DFT results

We ran DFT (r2SCAN) on Ca$_5$Zn$_3$ (space group I4/mcm) and found that its theoretical band gap is 0.00 eV.
We ran DFT (r2SCAN) on the (110) surface of WAl (space group P4/nmm) (slab: large) and found that its adsorption energy of C by r2SCAN is 1.77 eV, its adsorption energy of O by r2SCAN is -1.34 eV and its adsorption energy of C less that of O by r2SCAN is 3.102 eV.
When Nd$_2$Co$_2$Al (space group Immm) is calculated with DFT (r2SCAN), the density is 7.01 g/cm³, the energy above competing phases is 76 meV/atom and the states at Fermi level is 0.56 per eV per atom.
When the (11-22) surface of AlB2-type hafnium diboride (space group P6/mmm) is calculated with DFT (r2SCAN), the surface energy is 3.18 J/m2.
When Ba$_{16}$Mn$_7$VO$_{32}$ (space group C2/m) is calculated with r2SCAN+U, the formation energy is -2.68 eV/atom.
We ran DFT (r2SCAN) on the (01-1) surface of Ag$_{15}$CuCd$_8$Si$_8$S$_{32}$ (space group P1) and found that its surface energy is 0.28 J/m2.
When Ti$_4$MoCo (space group P3m1) is calculated with DFT (r2SCAN), the mean surface energy of the equilibrium shape is 2.146 J/m², the flatness of the equilibrium shape is 1, the elongation of the equilibrium shape is 1.03, the sphericity of the equilibrium shape is 0.97 and the formation energy of a 5 nm particle is 0.154 eV per atom.
When the (001) surface of BaMgO$_2$ (space group Pnma) is calculated with the study of adsorption in HSE06 (starting from r2SCAN's structures), the adsorption energy of F by HSE06 is 0.252 eV.
We ran hybrid DFT (HSE06) on BSe (space group R-3m) and found that its theoretical least direct gap is 3.92 eV and its theoretical band gap with spin-orbit coupling is 2.61 eV.
When the (11-21) surface of alpha-quartz beryllium difluoride (space group P3$_1$21) is calculated with r2SCAN+rVV10, the surface energy is 1.00 J/m2.
We ran r2SCAN+U on huntite-type lanthanum ferroborate and found that its shear modulus is 54 GPa and its Young's modulus is 147 GPa.
We ran DFT (r2SCAN) on the (001) surface of CaFe2O4-type strontium indium oxide and found that its adsorption energy of H2O by r2SCAN is -1.33 eV.
When GdCuS2 (space group P21/c) is calculated with hybrid DFT (HSE06) (remark: the magnetic order is undecided), the largest atomic moment is 6.99 μB, the magnetisation is 0.00 T and the lead of parallel spins over the best other order is 0.0 meV per magnetic atom.
When V$_\text{Ba}^{×}$ in KBa$_3$Pt$_8$ (space group R3m) (Ba-rich) is calculated with DFT (r2SCAN), the formation energy is 2.45 eV.
When the (0001) surface of K$_6$PdSi$_2$ (space group R-3m) is calculated with DFT (r2SCAN), the surface energy is 0.19 J/m2.
When the (10-14) surface of La$_2$ZnNiO$_6$ (space group R-3) is calculated with DFT (r2SCAN) (remark: on (10−14), C next to Ni, H to Ni and O), the barrier to splitting gaseous CH4 in r2SCAN is 0.60 eV, the barrier to splitting adsorbed CH4 in r2SCAN is 0.75 eV and the transition-state energy for splitting CH4 in r2SCAN is 0.60 eV.
We ran G0W0@r2SCAN (with r2SCAN's spin-orbit coupling added) on rock-salt SrO (space group Fm-3m) and found that its theoretical least direct gap by G0W0 with spin-orbit coupling is 5.70 eV and its theoretical excess of the least direct gap over the band gap by G0W0 with spin-orbit coupling is 0.10 eV.
When DyCuIn (space group F-43m) is calculated with DFT (r2SCAN) (remark: 4f moments left out), the net magnetic moment is 0.00 μB/atom.
When the (111) surface of Lu$_7$Bi$_8$AlO$_{32}$ (space group C2) is calculated with DFT (r2SCAN) (remark: may be polar), the surface energy is 1.06 J/m2.
When Hf$_5$Te$_4$ (space group I4/m) is calculated with DFT (r2SCAN), the density is 10.69 g/cm³, the energy above competing phases is 27 meV/atom, the cohesive energy is 5.26 eV/atom and the states at Fermi level is 0.58 per eV per atom.
We ran RPBE on the (110) surface of Pd$_2$Cu$_3$ (space group P4/mmm) and found that its adsorption energy of H by RPBE is -0.358 eV.
When SmFe2Al (space group Pmma) is calculated with DFT (r2SCAN) (remark: 4f moments left out; the magnetic order is undecided), the largest atomic moment is 2.51 μB, the magnetisation is 0.68 T, the size of the spin polarisation at Fermi level is 3 % and the lead of parallel spins over the best other order is 3 meV per magnetic atom.
We ran DFT-PBEsol on the (012) surface of Sc$_2$Au (space group Pnma) and found that its surface energy is 1.56 J/m2.
When the (110) surface of AcAu$_2$Cd$_4$ (space group P4$_2$/mnm) is calculated with DFT (r2SCAN), the surface energy is 0.83 J/m2.
When SrCu3Ru4O12 (space group Im-3) is calculated with r2SCAN, harmonic, the lowest optical phonon at Γ (negative if imaginary) by r2SCAN is 139 cm⁻¹, the highest phonon at Γ without the LO shift by r2SCAN is 590 cm⁻¹, the lowest phonon among the waves that double the cell (negative if imaginary) by r2SCAN is 101 cm⁻¹, the most imaginary phonon (negative, or 0 if there is none) by r2SCAN is 0 cm⁻¹, the top of the phonon spectrum by r2SCAN is 615 cm⁻¹ and the mean phonon frequency by r2SCAN is 352 cm⁻¹.
When Ca2BiO2(AsO4) (space group Cmc21) is calculated with derived from a search for surface states (r2SCAN) (remark: may differ on a face or cut of like energy), the share of the crystal's semilocal gap that the face keeps is 94 %.
When the (10-13) surface of LaAl$_2$Si$_2$ (space group P-3m1) is calculated with DFT (r2SCAN), the work function is 4.09 eV.
We ran DFT (r2SCAN) on Ga7BN8 (space group Cm) and found that its electronic permittivity by r2SCAN is 5.44.
We ran r2SCAN+rVV10 on the (10-1) surface of Sc$_3$CuGe$_3$ (space group C2/m) and found that its work function is 3.57 eV.
We ran the study of adsorption in HSE06+D4 (starting from r2SCAN's structures) on the (102) surface of chalcopyrite CuBSe$_2$ (space group I-42d) and found that its adsorption energy of CO by HSE06+D4 is -0.81 eV.
When Hg$_3$SbO$_4$(BO$_3$) (space group Pna2$_1$) is calculated with DD-r2SCANH with spin-orbit coupling, the excess of the least direct gap over the band gap by DD-r2SCANH is 0.06 eV.
We ran DFT (r2SCAN) on BeCdGe$_2$As$_4$ (space group I-4) (remark: no self-trapped carrier was found) and found that its hole self-trapping energy is 0.00 eV.